First-principles data

At the DFT (PBEsol) level, HgThTeO$_{6}$ in P2$_{1}$2$_{1}$2$_{1}$ shows a formation energy of -1.8 eV per atom.
According to hybrid DFT (HSE06), AlGeO$_{3}$ in C2/m has a volume of 11 Å³ per atom.
At the r2SCAN+U level, BeMo$_{2}$O$_{4}$ in Ima2 shows a theoretical least direct gap of 1.52 eV.
At the DFT (r2SCAN) level, the calcite-type scandium borate(10-17) surface shows a surface energy of 1.2 J/m².
According to DFT (r2SCAN), CsCaWReO$_{8}$ in P2/c has a shear modulus of 16 GPa and a Young's modulus of 42 GPa.
At the DFT (r2SCAN) level, AgGaSnSiP$_{4}$ in Pc shows a volume of 21 Å³ per atom.
At the DFT (r2SCAN) level, the Ca$_{6}$CSb$_{2}$O(110) surface in Fm-3m shows an ionization potential of 2.2 eV.
At the DFT (r2SCAN) level, Re$_{8}$CuAl$_{5}$ in P4/nmm shows a bulk modulus of 255 GPa.
At the r2SCAN0 level, Ba2SiO4 in P213 shows a net magnetic moment of 0.0 μB per atom.
At the r2SCAN+rVV10 level, Rb$_{2}$LiYCl$_{6}$ in Fm-3m shows a net magnetic moment of 0.0 μB per atom.
At the DFT (r2SCAN) level, the (110) surface of CdZnI4 in P-43n shows a surface energy of 0.0 J/m².
At the r2SCAN+rVV10 level, YAg$_{3}$Te$_{3}$ in R-3 shows a volume of 27 Å³ per atom.